Computed values

According to ωB97M-V//ωB97X-D3(BJ), the gas-phase dissociation S(OiPr)2⁻ → S(OiPr) + OiPr⁻ (remark: not checked against measurements) has an energy change on dissociation at 0 K of 1.12 eV. According to LDA, polar orthorhombic (Pca21) ZrO₂ with N on 3.12% of the anion sites and Cl on 3.12% of the anion sites (zero external stress, Zr₃₂O₆₀N₂Cl₂ periodic cell, one domain, index 1 for the long axis and 3 for the polar axis, pointing along P relative to fluorite) (remark: not checked against measurements) has a piezoelectric tensor element e33 of -1.68 C/m², a piezoelectric tensor element e31 of -1.20 C/m², a piezoelectric tensor element e32 of -1.70 C/m², a piezoelectric tensor element e15 of -0.22 C/m² and a piezoelectric tensor element e24 of 0.67 C/m². According to PBEsol on r2SCAN geometries, Li on Ti's site in amorphous TiB2 (mean over sites) (remark: not checked against measurements; a learned potential made the glass; other atoms move most in some hops; some hops end in hardly any well; sites were chosen for an easy hop of the host's atom) has a migration barrier into a neighboring Ti vacancy of 0.55 eV and a Q − Q_self for the vacancy hop, with Ti as the self-diffusing atom (barrier difference less binding) of -1.19 eV. According to ωB97X-D3(BJ), the transition state of the gas-phase ligand exchange AlH2F + SiH4 → AlH3 + SiH3F (singlet path) has an abs(ν_imag) of 306 cm⁻¹, a bond length d_Al–Si of the additional bond between the two reacting species of 2.77 angstrom, an Al-Si Mayer bond order (extra bond between the reactants) of 0.20 and a Hirshfeld charge of the first reactant fragment of -0.02 e. At the ωB97M-V//ωB97X-D3(BJ) level, the reactant complex of the gas-phase protolysis AlH(CH₃)₂ + (CH₃)₃CNH₂ → AlH((CH₃)₃CNH)(CH₃) + CH₄ (singlet spin state) (remark: not checked against measurements) shows an enthalpy relative to the separated reactants at 298 K of -116.0 kJ/mol. According to rev-vdW-DF2, a bilayer of α-In2Se3-type In2Te3 (fourfold side up) on α-In2Se3-type In2Te3 (fourfold side down) sliding from AbBcA BcAaB to AbBcA CaBbC stacking (stacking written from the bottom layer up, anion sites capitalized) (remark: not checked against measurements; a layer's own planes slip at some shifts, so it may keep its form only by symmetry; sensitive to the choice of valence shells) has an interlayer binding energy (in AbBcA BcAaB stacking) of 20.07 meV/Å². At the r2SCAN level, Y substituting for Zr paired with N substituting for O in ordered Hf₀.₅Zr₀.₅O₂ in Pc (polar orthorhombic phase, alternating Hf/Zr (001) layers, charge state +2, O site coordinated by 2 Hf (2.04–2.13 Å) and 1 Zr (2.17 Å)) (remark: such values missed their lab check, which had only other elements; the frozen core may make Hf's shifts 10 to 20% too large) shows a Hf 4f XPS binding energy shift from the pristine host (initial-state approximation, one atom 2.4 Å away from the defect center) of -0.04 eV and a Hf 4f XPS binding energy shift from the pristine host (initial-state approximation, one atom 2.6 Å away from the defect center) of 0.23 eV. According to r2SCAN-D4/SMD//B3LYP-D4, aqueous-phase B–O bond scission by H2O in the B(OH)₂–OSi(OH)₃ cluster model of borosilicate glass (extra explicit H2O: 2, medium: pure water, mechanism: associative) (remark: this method missed its lab check) has a ΔG(separated reactants → reactant complex) at 25 °C of 5.2 kJ/mol, a Gibbs free energy change at 25 °C from the separated reactants to transition state 1 (B-O bond-forming step) of 34.9 kJ/mol, a free energy of intermediate 1 (adduct) at 25 °C with respect to the separated reactants of 33.2 kJ/mol, a free energy at 25 °C of the second activated complex (3 hydrogen transfers) relative to the sum of the individual reactant free energies of 57.0 kJ/mol, a ΔG of the second intermediate vs. separated reactants (adduct, 25 °C) of 50.9 kJ/mol and a ΔG(separated reactants → adduct IM3) at 25 °C of 56.8 kJ/mol. According to rev-vdW-DF2, an ordered monolayer of the carboxylic acid C7HF5O2 (R-COOH → RCOO* + ½ H2, R = pentafluorophenyl) on bare Ru(0001) surface (remark: this kind of calculation missed its lab check) has a grafting density giving the lowest per-molecule energy (of 2.65, 3.17 and 3.97) of 3.97 molecules/nm². According to r2SCAN, Ni substituting for Hf in hafnium dioxide (HfO₂) in P4₂/nmc has a closest nickel–oxygen distance, charge state -3 of 1.92 angstrom, a distance of the Ni atom from the lattice site, charge -3 of 1.07 angstrom, a closest nickel–oxygen distance, charge state -4 of 1.85 angstrom and a distance of the Ni atom from the lattice site, charge -4 of 1.33 angstrom. At the r2SCAN level, an H atom (neighbours Ga at 1.62 Å (which has 4 O), In at 2.17 Å (5 O); nearest O at 2.62 and 2.71 Å) at an O vacancy holding two H (charge 0; as two H on metals; the missing O was bonded to 3 In and 1 Ga; nearest metals Ga at 1.8 Å, In at 2.3 Å, In at 2.4 Å, In at 2.5 Å and In at 3.6 Å) in amorphous phase of In-Ga-Zn-O with 10:1:1 cation stoichiometry (remark: such values missed their lab check, which had only other elements; a learned potential made the glass; includes a lasting rearrangement of the glass) shows a quadrupolar coupling C_Q(²H) of 0.070 MHz and a quadrupolar asymmetry parameter ηQ of 0.08. At the r2SCAN+rVV10 on r2SCAN geometries level, an excess Mo atom in non-crystalline Y₂Si₂O₇ (total charge +2, sample mean over the set of cells) (remark: not checked against measurements; a learned potential made the glass; a lower path may be missing) shows a migration energy barrier to a distance of 10 Å, referenced to the lowest site of 3.41 eV.